NiAs-type chromium antimonide, (10-10) biaxial strain, ε = +3.6% by PET-OMat-S (machine-learned potential) → strain energy 19.46 meV atom⁻¹, average in-plane normal stress (+ tensile, − compressive) 4.122 GPa
GeSb2Se2Te2, sheet, in-plane strain: +2.4%, biaxial by GGA-PBE → strain energy 8.270 meV atom⁻¹, average in-plane stress (tensile positive) 2.468 N/m
titanium monosilicide in Cmmm, (001) biaxial strain, ε = -3% by PET-OMAD-S (machine-learned potential) → strain energy 20.53 meV atom⁻¹, average in-plane normal stress (+ tensile, − compressive) -8.099 GPa
β-gallium nitride, uniaxial [001] strain of +0.8% by GGA-PBE → strain energy 0.375 meV atom⁻¹, uniaxial stress (tension positive) 1.341 GPa
Zn3Cd3S5Se in P3m1, uniaxial [11-20] strain of +2% by PET-OMat-S (machine-learned potential) → strain energy 1.767 meV atom⁻¹, uniaxial stress (tension positive) 1.173 GPa
ZrTiCu2 in P4mm, +1% biaxial strain in the (001) plane, other dimensions held by MACE-MPA-0 (machine-learned potential) → strain energy 2.183 meV atom⁻¹, average in-plane normal stress (+ tensile, − compressive) 2.142 GPa
Na3As-type sodium antimonide, biaxially strained by +1.6% in the (0001) plane, cell otherwise fixed by GGA-PBEsol → strain energy 2.542 meV atom⁻¹, average in-plane normal stress (+ tensile, − compressive) 0.889 GPa
SnZn2GeO6 in R3, (10-10) biaxial strain, ε = +1.5% by GGA-PBE → strain energy 4.375 meV atom⁻¹, average in-plane normal stress (+ tensile, − compressive) 4.463 GPa
infinite-layer CoCaO2 in P4/mmm, uniaxial [100] strain of -1.6% by BLYP+U (remark: doubtful: it includes the strain energy of another functional's geometry) → strain energy 7.594 meV atom⁻¹
MgSiPAs in R3m, (0001) biaxial strain, ε = +3% by GGA-PBEsol (remark: doubtful) → strain energy 11.21 meV atom⁻¹
ZrSnS2Se2, sheet, +1% biaxial strain in its plane by PET-MAD-S 1.6 (machine-learned potential) → strain energy 2.092 meV atom⁻¹, average in-plane stress (tensile positive) 0.803 N/m
BST50 in Fm-3m, (001) biaxial strain, ε = +1.5% by rigid-ion Morse (force field) → strain energy 3.837 meV atom⁻¹, average in-plane normal stress (+ tensile, − compressive) 3.216 GPa
SnSi7 in Pm, -0.75% biaxial strain in the (100) plane by GFN1-xTB (tight binding) → strain energy 1.391 meV atom⁻¹, average in-plane normal stress (+ tensile, − compressive) -1.294 GPa
ZnMg3O4 in R-3m, +1% [0001] uniaxial strain, lateral dimensions fixed by PBE+D3(BJ) → strain energy 0.858 meV atom⁻¹, uniaxial stress (tension positive) 3.309 GPa
Sb2STe2 in C2/m, sheared by +1.5% between the [010] and [100] axes by PBE+D3(BJ) → strain energy 0.452 meV atom⁻¹, shear stress σs 0.330 GPa
Ge3SiO8 in Cmmm, +0.5% biaxial strain in the (001) plane by PET-OMAD-S (machine-learned potential) → strain energy 0.547 meV atom⁻¹, average in-plane normal stress (+ tensile, − compressive) 1.882 GPa
rhombohedral lanthanum aluminate in R-3c, uniaxial [1-100] strain of +1.6% by DFT-LDA → strain energy 2.190 meV atom⁻¹, uniaxial stress (tension positive) 4.787 GPa
SnSi4Ge5 in I-4m2, uniaxial [110] strain of +0.5% by GGA-PBEsol → strain energy 0.154 meV atom⁻¹, uniaxial stress (tension positive) 0.485 GPa
WTiO5 in Pmn21, (010) biaxial strain, ε = +0.5% by GGA-PBE → strain energy 0.759 meV atom⁻¹, average in-plane normal stress (+ tensile, − compressive) 1.791 GPa
AlNa3P2 in C2/c, biaxially strained by -4.5% in the (001) plane, cell otherwise fixed by PET-OMat-S+D3(BJ) (machine-learned potential) → strain energy 19.85 meV atom⁻¹, average in-plane normal stress (+ tensile, − compressive) -3.768 GPa
WMoCo2Al4 in Pmm2, -1% biaxial strain in the (001) plane by PET-OMat-S (machine-learned potential) (remark: not the ground state) → strain energy 2.001 meV atom⁻¹, average in-plane normal stress (+ tensile, − compressive) -2.461 GPa
InGaAs2 in P3m1, +1.6% biaxial strain in the (0001) plane, other dimensions held by MACE-MPA-0 (machine-learned potential) → strain energy 5.173 meV atom⁻¹, average in-plane normal stress (+ tensile, − compressive) 1.863 GPa
NbTaP2 in Imm2, (100) biaxial strain, ε = +2% by GGA-PBE → strain energy 12.34 meV atom⁻¹, average in-plane normal stress (+ tensile, − compressive) 5.991 GPa
zirconium titanate in I-4m2, uniaxial [001] strain of +3% by rigid-ion Morse (force field) → strain energy 6.455 meV atom⁻¹, uniaxial stress (tension positive) 5.261 GPa
Sn3Si3C4Ge2 in Cm, +3% biaxial strain in the (001) plane by PET-OMAD-S (machine-learned potential) → strain energy 19.13 meV atom⁻¹, average in-plane normal stress (+ tensile, − compressive) 5.990 GPa
Zr2HfCN2 in P3m1, uniaxial [0001] strain of -1.2% by PET-OMAD-S (machine-learned potential) → strain energy 1.691 meV atom⁻¹, uniaxial stress (tension positive) -3.682 GPa
GeSi6 in R3m, sheared by +1.5% between the [11-20] and [1-100] axes by Tersoff (force field) → strain energy 0.833 meV atom⁻¹, shear stress σs 0.871 GPa
Br2Cl3F3 in Cm, -3.6% [010] uniaxial strain, lateral dimensions fixed by PBE+D3(BJ) → strain energy 2.238 meV atom⁻¹, uniaxial stress (tension positive) -0.606 GPa
alpha-boron suboxide, uniaxial [1-100] strain of +1.6% by GGA-PBEsol → strain energy 3.102 meV atom⁻¹, uniaxial stress (tension positive) 8.737 GPa
Sn4Ni3 in C2/m, (100) biaxial strain, ε = -2% by PET-OMat-S (machine-learned potential) → strain energy 7.106 meV atom⁻¹, average in-plane normal stress (+ tensile, − compressive) -3.246 GPa
Sr4As2O in I4/mmm, uniaxial [110] strain of +1.5% by revPBE → strain energy 1.491 meV atom⁻¹, uniaxial stress (tension positive) 1.104 GPa
cassiterite (tin dioxide), (001) biaxial strain, ε = -1% by MACE-MPA-0 (machine-learned potential) → strain energy 2.092 meV atom⁻¹, average in-plane normal stress (+ tensile, − compressive) -2.706 GPa